Calculated properties

- intermetallic AlSn3Cu2 (space group Fmm2, #42), -2.4% uniaxial strain along [010]: r2SCAN lattice constant a 5.409 Å, lattice constant b 9.030 Å, lattice constant c 9.308 Å, density 7.454 g/cm³, mean distance to the nearest neighbour 2.740 Å, shortest distance from Sn to its first shell of neighbours 2.759 Å
- alpha-yttrium dicarbide, +1% uniaxial strain along [110]: HISS density of states within about 0.2 eV of the Fermi level 0.216 states/eV per atom, mean Fermi velocity 10.76 10⁵ m/s, energy relative to the unstrained cell 0.857 meV/atom, uniaxial stress, positive in tension 2.018 GPa